| formula | space group | system | functional | remark | calculated energy band gap [eV] |
|---|---|---|---|---|---|
| Ge4SnSTe2Se2 | C2/m | - | HSE06 | - | 0.47 |
| BiSbP₂Te₆ | #8 | (100)-plane biaxial strain: -4.5%, cell clamped out of plane | LDA | - | 0.00 |
| Nb5W4Co | P4/mmm | +1.5% biaxial strain in the (100) plane | HSE06 | not the ground state; doubtful | 0.00 |
| SiBi₄Se₇ | #164 | - | optB88-vdW | - | 0.37 |
| PbGa₂Y₃Ge | #8 | - | HSE06 | - | 0.00 |
| W₃Sr₂O₈ | #12 | biaxially strained by -2.4% in the (010) plane | PBEsol | - | 0.00 |
| Mg₅Cd₂S₄Se₃ | #160 | - | HSE06 | - | 2.48 |
| Co5Ag3 | P3m1 | spins ferromagnetic | HLE17 | - | 0.00 |